First-principles data

a shorted capacitor of tetragonal (P4mm) BaTiO3 (001) on SrO-ended SrRuO3(001) and under SrO-ended SrVO3(001) (17 cation planes thick, ending in TiO2, cubic perovskite SrRuO3 and cubic perovskite SrVO3 strained to fit the film, abrupt single-domain model, polarized away from the top interface) was studied in r2SCAN+rVV10 (remark: not checked against measurements; a band edge is near the Fermi level in r2SCAN+rVV10, so carriers may spill into the film), where its bulk-normalized out-of-plane polarization at the film's midplane equals 87 %. An ordered monolayer of the phosphonic acid C12H27O3P (R-PO(OH)2 → RPO3H* + H*, R = dodecyl, H* on a surface anion) on bare (10-10)-oriented GaN surface (coverage 2.43 molecules nm⁻², 2 per surface cell) was studied in r2SCAN+rVV10 on rev-vdW-DF2 geometries (remark: this kind of calculation missed its lab check; such changes were mostly too negative; protons moved, so the layer isn't quite the equation's product), where its surface-dipole contribution to the work function change on coating (vacuum-level step, no band bending) equals 0.71 eV. Within r2SCAN on HSE06 geometries, a defect pair of titanium incorporated on the gallium sublattice and a vacant gallium site in β-Ga2O3 (space group C2/m, #12) (charge +1, spin 1/2, on the Ga site with 4 O at a mean 1.84 Å and the Ga site with 4 O at a mean 1.84 Å, about C2 symmetry, nucleus: O with 4 Ga at 1.88 to 2.10 Å, 2.79 Å from the atom with the most spin, mean of 2 alike) (remark: the ground state is unsure; may be spin-contaminated) is found to have an oxygen-17 quadrupole coupling constant (QCC) of -2.17 MHz and a Voronoi spin population of the atom of 0.027 electrons. an isolated Ti adatom on monolayer WS2 under 1.5% biaxial tensile strain was studied in HSE06+D3(BJ)//r2SCAN+rVV10 (remark: the same calculation in r2SCAN+rVV10 missed its lab check on metal adatoms), where its E_ad, free-atom reference (negative for exothermic adsorption) equals -1.919 eV. Within r2SCAN, an added Re atom in a-Cu50Ta50 (starting positions at the largest voids, after relaxation, mean over sites) (remark: not checked against measurements; a learned potential made the glass) is found to have a solution energy relative to bulk Re of 0.70 eV. Within HSE06 at r2SCAN's lattice, a defect pair of aluminum incorporated on the silicon sublattice and a vacant oxygen site in sinoite (Si2N2O) (charge -1, C1 symmetry, local vibrational mode: the highest of 2, mostly of atoms other than the defect's Al, in a phonon gap) (remark: its lab check passed, but had no case like this) is found to have a harmonic vibrational wavenumber of 870 cm⁻¹. Within LAK on r2SCAN geometries, InAlP2 (P-4m2) with a substitutional Sn concentration of 3.4×10²⁰/cm³ (3.12% of Al lattice sites) (ordered alloy, periodically repeated neutral dopants, lattice constants fixed at the undoped r2SCAN values, no SOC) (remark: not checked against measurements) is found to have a supercell magnetic moment per dopant atom of 0.99 Bohr magnetons, a local magnetic moment of Sn of 0.17 Bohr magnetons and a moment carried by the atoms neighbouring tin of 0.33 Bohr magnetons. Within r2SCAN with half a core hole, an O atom (of a hydroxyl; neighbours Ga at 1.86 Å (which has 4 O), In at 2.19 Å (6 O); H at 0.995 Å; 1.0 Å from the defect) at interstitial H (charge +1; as a hydroxyl; nearest metals Ga at 2.5 Å, In at 2.7 Å, Zn at 2.8 Å, Ga at 3.1 Å and In at 3.1 Å) in amorphous oxide with a metal composition of In:Ga:Zn = 3:2:1 (remark: such values missed their lab check; a learned potential made the glass; includes a lasting rearrangement of the glass) is found to have an O K-edge absorption onset shift relative to the same atom without the defect of 2.24 eV and an O K-edge absorption centroid shift relative to the same atom without the defect of 1.83 eV. The band of the Ru-C stretch of CH2 bonded to C and three Ru (mixed with the skeletal bend at Ru bonded to C and 9 Ru; one mode per cell) at the reacting site before the step Et* + H* → C2H6 (earlier: C2H6 dissociates at a bond to H) on clean Ru(0001) surface (in-plane cell area of 1.0 nm²) was studied in r2SCAN+rVV10 (remark: not checked against measurements), where its IR intensity per cell with the field normal to the surface equals 0.2 km/mol. a single W adatom on Cu(100) with 0.25 ML Mg substituted into the top layer was studied in transition-state theory on RPBE with r2SCAN+rVV10's prefactor (remark: not checked against measurements; the adatom is metastable, as it's lower once it enters or rearranges the surface; functionals disagree on its spin; the added element's arrangement is assumed), where its hopping rate per path in the easiest direction at 25 °C equals 7.3 s⁻¹, its hopping rate per path in the easiest direction at 100 °C equals 1600 s⁻¹, its hopping rate per path in the easiest direction at 250 °C equals 720000 s⁻¹ and its hopping rate per path in the easiest direction at 400 °C equals 2.2e+07 s⁻¹. SiH3-SiH3 + F⁻ in water, Si-Si bond cleavage (cluster model of silicon) (1 extra explicit H2O, 1 M etchant, associative mechanism) was studied in LC-ωPBE-D3(BJ)/SMD//B3LYP-D4 (remark: this method missed its lab check; the change with temperature is unreliable; rough, as its top isn't a saddle; with so few waters the barrier may be far off), where its base-10 logarithm of the per-bond Eyring rate in s⁻¹ at 80 °C and an etchant concentration of 1 mol L⁻¹ equals 1.3. Within HSE06 ΔSCF, a Hf atom (bonded to 4 O at 1.94 to 2.23 Å and 1 Hf at 3.23 Å; 1.7 Å from the defect's centre; 1.0 Å into the monoclinic HfO2 from the interface) at an O vacancy (charge 0; 0.8 Å into the monoclinic HfO2 from the interface) in a stack of m-HfO2(001) on a-SiO2 (remark: atoms' shifts narrowly missed their lab check; one small model of the interface; the frozen core made Hf's shifts 21% too large in test molecules) is found to have a Hf 4f BE shift vs. the same atom without the defect of -0.59 eV. A defect pair of a carbon interstitial and interstitial oxygen in 4H-SiC (space group P6_3mc, #186) (spin magnetic moments of 0 and 1 μB in charge states 0 and -1, respectively, metastable in charge state 0) was studied in HISS, where its total mass-weighted distortion ΔQ (0/-1) equals 0.81 amu^½ Å and its largest atomic displacement between the 0 and -1 charge states equals 0.07 Å. isolated Re atom on free-standing monolayer 1H-MoS2 with one Nb-for-Mo substitution (at the first-order saddle point of the penetration path) was studied in r2SCAN+rVV10, where its out-of-plane distance from the centre plane of the sheet equals 0.37 Å, its q_Bader(Re) equals 0.62 e, its Hirshfeld-partitioned spin magnetization on Re equals 0.14 Bohr magnetons, its total magnetic moment equals 0.0 Bohr magnetons, its r_min(Re–S) equals 2.25 Å and its r_min(Re–Mo) equals 2.39 Å. substitutional Nb at a site 3.9 Å below the Pd(100) surface was studied in BEEF-vdW on rescaled rev-vdW-DF2 geometries (remark: the same calculation in rev-vdW-DF2 missed its lab check on pure metals), where its Nb_Pd defect formation energy with chemical potentials from solid Nb and solid Pd equals -2.67 eV. Within rev-vdW-DF2, an ordered monolayer of the alkyne C6H10 (R-C≡CH → RCC* + ½ H2, R = butyl) on bare Ta(110) surface (coverage 5.21 molecules nm⁻², 2 per surface cell) (remark: this kind of calculation missed its lab check; such changes were mostly too negative) is found to have a work function change upon coating of -0.90 eV. Within r2SCAN, a free-standing 1.88 nm thick (110) film of PtAl2 (space group Fm-3m) (9 atomic layers) (remark: this method missed its lab check on elements' work functions) is found to have a workfunction ϕ of 4.58 eV. Within PBE0-D3(BJ)/SMD//B3LYP-D4 with no outer waters, the aqueous equilibrium [VO(OH)3] + C4H6O6 ⇌ [VO(C4H4O6)(OH)(H2O)2] (ligand, in any protonation state: L-tartrate) (remark: not checked against measurements, and ωB97M-V/SMD's mean absolute error on binding constants is 9.3 log units) is found to have a decadic logarithm of K_eq at 25 °C of -2.6. Within ωB97M-V//ωB97X-D3(BJ), the gas-phase Cl-loss channel TiCl4(AsH3)⁻ → TiCl3(AsH3)⁻ + Cl (parent anion made up of loosely bound fragments) (remark: not checked against measurements; unsure, as CCSD(T) disagrees) is found to have an energy of dissociation at 0 K of 4.27 eV. an O monovacancy near the interface of ZnO(11-20) capped with amorphous Al2O3 (distance to interface 1 = 4.2 Å, in a-Al2O3, Al coordination number 3) was studied in HSE06 (remark: one site in one model), where its total spin magnetic moment (q = +1) equals 1 Bohr magnetons, its nearest Al–Al spacing across the vacancy for q = +1 equals 3.13 Å and its largest atomic Hirshfeld spin population, on Al, charge state +1 equals 0.32 Bohr magnetons. Within r2SCAN+rVV10, the etch step (*Si)(*SiH)SiBr2 + HBr(g) → (*Si)SiBr3 + *SiH2 (HBr breaking the Si-Si chain bond; once the site has reacted with 1 HBr) on Si(110) with a monolayer of H (one on each outermost Si atom) (simulation cell of 1.25 nm²) is found to have a newly formed Si–Br bond distance in the product state of 2.34 Å and a newly formed Si–H bond distance in the product state of 1.52 Å. Within RPBE//rev-vdW-DF2, the reaction Ta(HN(CH3)2)(N(CH3)2)4N* → Ta(N(CH3)2)4N* + HN(CH3)2* on N-terminated ε-TaN(10-11) is found to have an activation barrier relative to the adsorbed reactant of 0.05 eV. GaAlAs2 (P-4m2) with a substitutional Be concentration of 6.8×10²⁰/cm³ (6.25% of Al lattice sites) (ordered alloy, periodically repeated neutral dopants, lattice constants fixed at the undoped r2SCAN values, no SOC) was studied in r2SCAN (remark: not checked against measurements), where its E_c(Γ) − E_CBM in the undoped host equals 0.074 eV, its Γ-valley energy relative to the conduction band edge (doped minus undoped) equals 0.007 eV, its energy of the electron valley a fraction 0.94 from Γ toward M, referenced to the CBM, undoped host equals 0.304 eV and its doping-induced change in the energy of the conduction valley at 0.94 of the way along Γ→M relative to the CBM equals 0.013 eV. Within PBEsol on HSE06 geometries, a defect pair of carbon incorporated on the oxygen sublattice and lanthanum incorporated on the hafnium sublattice in monoclinic HfO2 (space group P2_1/c, #14) (charge -2, spin 1/2, on the O site with 4 Hf at a mean 2.20 Å, about C1 symmetry, nucleus: Hf with 6 O at 2.05 to 2.34 Å and 1 C at 2.15 Å, 2.15 Å from the atom with the most spin) is found to have a Voronoi spin population of the atom of 0.022 electrons. amorphous Ni55W45 with one W atom replaced by Zn (unweighted average over sites) was studied in PBEsol on r2SCAN geometries (remark: not checked against measurements; a learned potential made the glass; only 1 site gave a value), where its substitution energy relative to bulk Zn and bulk W equals 0.35 eV. CH4* decomposition into CH3* and H* on rhodium (211) precovered with 7.5 CH3 nm⁻² (in-plane cell area 1.07 nm²) was studied in optB88-vdW//rev-vdW-DF2 (remark: not checked against measurements), where its energy change of the surface reaction, each species adsorbed on its own equals 1.07 eV. Within rev-vdW-DF2, adsorbed HI on tetragonal WSi2(112) (Si termination, 4.8 Cl/nm² preadsorbed) (in-plane cell area 1.24 nm²) (remark: this method missed its lab check on clean surfaces) is found to have an E_ads (negative if bound) of -0.18 eV. Within HSE06 ΔSCF on r2SCAN geometries, an In atom (neighbours O at 2.07, 2.09, 2.16, 2.23, 2.37 and 2.55 Å; nearest metal Ga at 3.20 Å; 3.06 Å from the defect) at interstitial H (charge +1; as a hydroxyl; nearest metals In at 2.5 Å, In at 2.5 Å, In at 2.8 Å, In at 3.0 Å and In at 3.1 Å) in amorphous In-Ga oxide (In:Ga = 2:1) (remark: not checked against measurements; a learned potential made the glass; without the cell's charged background, about 0.2 eV higher per unit of positive charge) is found to have an In 3d BE shift vs. mean In BE of the defect-free film of 0.35 eV. the reaction Al(N(CH3)2)2Br* → Al(N(CH3)2)2* + Br* on Al-terminated D023-ZrAl3(110) was studied in harmonic transition-state theory on optB88-vdW//rev-vdW-DF2 (remark: the same calculation in rev-vdW-DF2 missed its lab check on barriers), where its log10 of the forward rate coefficient in s⁻¹ at 200 °C equals 10.5, its log10 of the forward rate coefficient in s⁻¹ at 300 °C equals 10.9, its log10 of the forward rate coefficient in s⁻¹ at 400 °C equals 11.2, its 300 °C reverse rate constant per site at unit coverages, log10(k/s⁻¹) equals 10.4 and its log₁₀ of the surface reaction probability per collision from the gas phase at 300 °C equals 0.0. Within r2SCAN on HSE06 geometries, iridium incorporated on the indium sublattice in bixbyite In2O3 (space group Ia-3, #206) (charge +1, spin 1/2, on the In site with 6 O at a mean 2.18 Å, about Ci symmetry, nucleus: O with 1 Ir at 2.00 Å and 3 In at 2.22 to 2.29 Å, 2.0 Å from the atom with the most spin, mean of 2 alike) is found to have an oxygen-17 quadrupole coupling constant (QCC) of -3.99 MHz and a Voronoi spin population of the atom of 0.069 electrons. Within r2SCAN+rVV10, the Ir(100) surface carrying 0.9 adsorbed nitrogen atoms per nm², with no termination before adsorption (surface area of 1.18 nm² per cell) (remark: from a provisional projection) is found to have an average N–Ir ICOHP of added N bonded to 4 Ir of -3.49 eV and an avg. N-Ir bond order from ICOBI, added N on 4 Ir of 0.51. A Ga atom (bonded to 5 O; 3.41 Å from the defect) at interstitial H (charge +1; as a hydroxyl; nearest metals Zn at 2.4 Å, Ga at 2.6 Å, In at 2.7 Å, Ga at 2.9 Å and Ga at 3.3 Å) in amorphous oxide with a metal composition of In:Ga:Zn = 1:4:1 was studied in HSE06 on r2SCAN geometries (remark: such values missed their lab check; a learned potential made the glass), where its NQCC C_Q for Ga-71 equals 14.0 MHz.